Calculated properties

formula & symmetry & theory & bulk resistivity at room temperature [μΩ cm] & observed \\
\hline
Y₃As₂Te & P3̄m1 & r2SCAN meta-GGA & 20 & - \\
AlB2-type VB₂ & P6/mmm & DFT (PBEsol) & 7 & resistivity = 23 μΩ cm (AlB2 type) \\
Tc₂MoTi & Fm3̄m & DFT (PBEsol) & 11 & - \\
Zr2Si & I4/mcm & r2SCAN meta-GGA & 20 & resistivity = 49.4 μΩ cm (tetragonal) \\
V₂C & P3̄m1 & DFT (PBEsol) & 29 & - \\
Pd₁₃Te₃ & Fd3̄m & r2SCAN meta-GGA & 47 & - \\
IrY₆S₅ & C2/m & r2SCAN meta-GGA & 117 & - \\
boron carbide (B₁₃C₂) & - & r2SCAN meta-GGA & 47 & - \\